With r2SCAN, we obtain for the (0001) surface of MgBe4CN2 (R-3m) an E_surf of 1.5 J m⁻².
With r2SCAN+rVV10, we obtain for Br (Cmcm) (no spin) a D_calc of 4.28 g/cm^3 and a cohesive energy of 1.49 eV/atom. Experimentally, Br (orthorhombic, Cmce) has a cohesive energy of 1.22 eV per atom. Experimentally, Br2 (orthorhombic, Cmce) has a density of 4.2 g/cm³ (0 K).
With r2SCAN, we obtain for triclinic Ba2In2SnN4 (P-1) (remark: the magnetic order is undecided) a largest site-resolved magnetic moment of 0.08 Bohr magnetons, a μ_0M of 0.01 T and an absolute value of the spin polarization at E_F of 4 %.
With r2SCAN, we obtain for orthorhombic Ba3P2F4 (C2221) a V/N of 23 A^3/atom.